Simulation summary

compound; case; functional; remark; log10 of the net rate per site in s⁻¹, ignoring competing reactions (250 °C); log10 of the net rate per site in s⁻¹, ignoring competing reactions (400 °C); log10 of the net rate per site in s⁻¹, ignoring competing reactions (550 °C)
OH-terminated amorphous SiO2 (4.1 OH nm⁻²); "reaction [C2H3O2]* + WCl5 → Cl* + [C2H3O2]WCl4 at a full inhibitor layer of acetic acid (bound by AcOH + OH* → C2H3O2* + H2O; 3.4 per nm²), 1.45 nm² surface unit cell, gas-phase pressure of 10 Pa"; transition-state theory on rev-vdW-DF2//r2SCAN+rVV10; "not checked against measurements; an unconfirmed saddle; one patch of a glass that a learned potential made; the slab has a lower form; with estimated vibrations"; -7.2; -5.6; -4.6